a-InGaZnO4 obtained at a quenching rate of 3 K ps⁻¹, O atom (bonded to 3 In and 1 Ga; 3.35 Å from the defect) at an O vacancy (charge +2; the missing O was bonded to 3 In; nearest metals In at 2.3 Å, In at 2.6 Å, In at 2.7 Å, Ga at 2.8 Å and Ga at 3.1 Å); HSE06 on r²SCAN geometries (remark: such values missed their lab check; a learned potential made the glass); ¹⁷O NMR quadrupolar coupling parameter C_Q 4.18 MHz